r2SCAN + Kubo-Greenwood on PBEsol geometries run on iridium [Fm-3m], Ge randomly substituted for Ir, 5.8 per 100 lattice sites, atoms at rest, averaged over directions finished: electrical resistivity in the T → 0 limit = 25.6 μΩ-cm, residual resistivity per unit defect concentration = 4.4 μΩ cm per % of sites